First-principles data

- ZnNb6Te8 in P-3: r2SCAN ρλ along the worst axis 177 ×10⁻¹⁶ Ω m²
- MoRuZn in I4mm: r2SCAN ρλ along the worst axis 20.6 ×10⁻¹⁶ Ω m²
- HfTaCu2Si4 in P4mm: r2SCAN ρλ along the worst axis 104 ×10⁻¹⁶ Ω m²
- LaAgZn2 in Cmcm: r2SCAN ρλ along the worst axis 19.0 ×10⁻¹⁶ Ω m²
- Ca2Ni2Ir in C2/c: r2SCAN ρλ along the worst axis 32.9 ×10⁻¹⁶ Ω m²
- MgAg5Au4 in P-1: r2SCAN ρλ along the worst axis 12.0 ×10⁻¹⁶ Ω m²
- Ir2CuB2 in I4/mmm: r2SCAN ρλ along the worst axis 107 ×10⁻¹⁶ Ω m²
- Ti4VZn in C2/m: r2SCAN ρλ along the worst axis 43.8 ×10⁻¹⁶ Ω m²
- YMgRhIn3 in Pmma: r2SCAN ρλ along the worst axis 24.5 ×10⁻¹⁶ Ω m²
- SrHfAs2 in R-3m: r2SCAN ρλ along the worst axis 119 ×10⁻¹⁶ Ω m²
- FeRh4Ir in Pmmm: r2SCAN ρλ along the worst axis 11.6 ×10⁻¹⁶ Ω m²
- Mg3In5Ga3 in P-62m: r2SCAN ρλ along the worst axis 13.2 ×10⁻¹⁶ Ω m²